{"compound": "clean (111)-oriented Cu₂O surface", "system": "C atom (bonded to 2 H, C and S) of intact adsorbed EtSH, θ = 0.81 nm⁻²", "method": "r2SCAN ΔSCF on r2SCAN+rVV10 geometries", "remark": "not checked against measurements; another termination may be more stable; the surface is metastable, as it has a lower form", "initial-state part of the C 1s shift (relative to C bonded to 2 H, C and S in gaseous EtSH) [eV]": 1.29}